Task: estimate the r2SCAN+rVV10 result for the (001) surface plane of orthorhombic Ba₂La₂Se₅ (Cmce).
Answer: surface energy 0.71 J m-2

Q: What does G0W0 from r2SCAN (with r2SCAN's spin-orbit coupling added) give for Ba2AsS3I (Pnma)?
A: The smallest direct bandgap in single-shot GW (G₀W₀) with spin–orbit effects is 4.18 eV and the calculated Eg,dir − Eg (G0W0+SOC) is 0.09 eV.

Q: What does DFT (r2SCAN) give for the (310) surface plane of tetragonal Mg₂Ir₅AlB₂ (P4/mbm)?
A: The surface energy is 2.33 J m-2.

Q: What does DFT (r2SCAN) give for Hf2BN (Cmcm)?
A: The elongation of the equilibrium morphology is 1.01, the equilibrium crystal shape (ECS) flatness is 1.178, the surface area fraction of the dominant form on the equilibrium crystal shape is 53 %, the weighted surface energy of the Wulff shape is 2.04 J m-2, the formation energy E_f of 5 nm NPs is -1.128 eV per atom and the equilibrium morphology sphericity is 0.87.

Q: What does DFT (r2SCAN) give for the (001) surface plane of orthorhombic Fe₄Ni₅Zn (Pmmm) (remark: on the Ni side of (001), S next to Ni, H to Fe and Ni)?
A: The r²SCAN co-adsorption energy of adjacent H₂S fragments is -2.23 eV.

Task: estimate the hybrid DFT (HSE06) result for triclinic Ba₂B₁₀O₁₇ (P1̄).
Answer: calculated Eg 7.63 eV

Task: estimate the DFT (r2SCAN) result for monoclinic TlV₃O₈ (P2₁/m).
Answer: total magnetic moment per atom 0.00 Bohr magnetons per atom

Q: What does DFT (r2SCAN) give for trigonal Hf₆CN₂ (P3̄1m)?
A: The calculated density is 13.00 g/cm3 and the density of states at the Fermi level is 0.70 per eV per atom.

Q: What does DFT (r2SCAN) give for hexagonal HfTi₆Sn₄ (P6₃/mmc)?
A: The volume is 19.6 A^3/atom.

Task: estimate the TDDFT on the F centre (PBE0, in an embedded cluster) result for Sr2TeS (P4/mmm).
Answer: average TD-DFT excitation energy of the F-center absorption band 2.40 eV, lowest F-center absorption energy (TDDFT) 2.403 eV and TD-DFT splitting of the F-centre absorption band 0.00 eV

Task: estimate the DFT (r2SCAN) result for the (331) surface plane of zinc-blende GaBi.
Answer: surface energy 0.51 J m-2

Task: estimate the DFT (r2SCAN) result for the (202̄1) surface plane of hexagonal Mo₂N (P6₃/mmc).
Answer: work function φ 4.56 eV
When Mo2N (phase not stated) is measured, the work function is 5.33 eV.

Q: What does DFT (r2SCAN) give for Li2SnTeO6 (P-31c)?
A: The heat of formation is -1.68 eV per atom.

Q: What does HSE06+D3 give for monoclinic GeSe₁₅O₃₂ (Cm)?
A: The volume is 14.2 A^3/atom.

Task: estimate the r2SCAN+rVV10 result for tetragonal CdPd₃S₄ (P4₂/m).
Answer: volume 18.7 A^3/atom

Q: What does r2SCAN+rVV10 give for the (110) surface plane of tetragonal Sr₂RuN₂ (I4/mmm)?
A: The work function φ is 3.25 eV.

Q: What does r2SCAN+rVV10 give for Ag5Cd3 (Cmmm)?
A: The elongation of the equilibrium morphology is 1.01, the equilibrium crystal shape (ECS) flatness is 1, the weighted surface energy of the Wulff shape is 1.12 J m-2, the formation energy E_f of 5 nm NPs is 0.093 eV per atom and the equilibrium morphology sphericity is 0.95.

Q: What does the study of doping limits (r2SCAN+rVV10, against HSE06's band edges) give for trigonal ScInS₃ (P3m1)?
A: The p-type pinning energy relative to the VBM is 0.55 eV and the n-type doping limit below the conduction band minimum is 0.23 eV.

Task: estimate the DFT (r2SCAN) result for HfTa5C4 (C2/m).
Answer: bulk modulus B0 263 GPa

Task: estimate the r2SCAN+rVV10 result for the (310) surface plane of tetragonal HfTi₄N₄ (I4/m).
Answer: work function φ 3.11 eV

Task: estimate the DFT (r2SCAN) result for monoclinic Bi₂Si₂O₇ (P2₁/c) (elements: metals).
Answer: lowest antisite pair formation energy 2.44 eV

Task: estimate the band alignment (HSE06, as a correction to r2SCAN+rVV10) result for the (001) surface plane of tetragonal ThOSe (P4/nmm).
Answer: lower of the HSE06 electron and hole injection barriers from CdTe -0.71 eV, HSE06 valence band offset (hole barrier) from CdTe at the most stable surface 0.69 eV and HSE06 conduction band offset relative to CdTe for the most stable surface -0.71 eV

Task: estimate the DFT (r2SCAN) result for CuAlSeS (Cc).
Answer: calculated density 4.20 g/cm3, energy relative to competing phases 5 meV/atom and cohesive energy per atom 4.10 eV per atom

Task: estimate the a hydrogen-like model (on r2SCAN+rVV10's band mass) result for Ge vacancy in Sc2GeTe4 (Fd-3m) (remark: a hydrogen-like estimate).
Answer: EA − E_VBM of the defect (DD-RSH-CAM) 0.01 eV and deepest defect level from the nearest band edge (DD-RSH-CAM) 0.04 eV

Task: estimate the DFT (r2SCAN) result for the (21-31) surface of LaPtSn (P-62m).
Answer: surface energy 1.05 J m-2

Task: estimate the DFT (r2SCAN) result for orthorhombic NaAgGeO₃ (P2₁2₁2₁).
Answer: total magnetic moment per atom 0.00 Bohr magnetons per atom

Task: estimate the rev-vdW-DF2 result for orthorhombic SnSe₃ (Cmcm).
Answer: total magnetic moment per atom 0.00 Bohr magnetons per atom

Task: estimate the DFT (r2SCAN) result for cubic Pd₈C (Fm3̄m) (spin polarisation off).
Answer: volume 14.2 A^3/atom

Task: estimate the RPBE result for the (0001) surface of Nb2AlC MAX phase (P63/mmc) (slab: large).
Answer: DFT (RPBE) adsorption energy for H* -1.061 eV

Task: estimate the r2SCAN+rVV10 result for Ag2BeSnSeS3 (Cm).
Answer: calculated density 4.99 g/cm3, energy relative to competing phases 71 meV/atom and cohesive energy per atom 3.68 eV per atom

Task: estimate the hybrid DFT (HSE06) result for orthorhombic HfTiO₄ (P2₁2₁2).
Answer: optical dielectric constant 5.00, lowest zone-centre optical mode frequency 89 cm⁻¹ and maximum phonon frequency ω_max at Γ (with NAC) 812 cm⁻¹

Task: estimate the DFT (r2SCAN) result for trigonal GaGeO₃ (P3̄1m).
Answer: bulk modulus B0 137 GPa